We ran PET-MAD-S 1.6+D3(BJ) (machine-learned potential) on SrAg2Te2 [I4/mmm] and found that its volume is 27 Å³ per atom. We ran r2SCAN+SOC on CuSn<sub>2</sub> [Fm-3m] and found that its volume is 22 Å³ per atom. We ran r2SCAN on Pt2In3 [C2/m] and found that its volume is 20 Å³ per atom. We ran PBEsol on Zr2Ti4MoN7 [C2/m] and found that its volume is 10 Å³ per atom. When Ba<sub>3</sub>Ga<sub>2</sub> [C2/c] is calculated with PBEsol, the volume is 35 Å³ per atom. We ran PBEsol on Mn<sub>6</sub>CoGe [C2/m] and found that its volume is 11 Å³ per atom. When YbNbO<sub>4</sub> [I4<sub>1</sub>/amd] is calculated with MACE-MPA-0 (machine-learned potential), the volume is 15 Å³ per atom. We ran r2SCAN on TaNbNi<sub>2</sub>Al<sub>4</sub> [Cm] and found that its volume is 15 Å³ per atom.